DFT results

r²SCAN predicts that an In atom (with a share of the trapped electrons; neighbours O at 2.16, 2.18, 2.18 and 2.25 Å; nearest metal In at 2.89 Å; 2.48 Å from the defect) at an O vacancy holding one H (charge -1; as H on metal; the missing O was bonded to 1 In and 2 Ga; nearest metals Ga at 1.7 Å, Ga at 1.8 Å, In at 2.5 Å, Ga at 3.4 Å and Zn at 3.4 Å) in amorphous InGaZnO4 generated with a cooling rate of 270 K/ps (remark: such values missed their lab check, which had only other elements; a learned potential made the glass; metals trap two of the electrons, and in HSE06 such forms are almost never as stable as charge +1; includes a lasting rearrangement of the glass) has a quadrupole coupling C_Q of ¹¹⁵In of -157 MHz and a field-gradient asymmetry η of 0.73.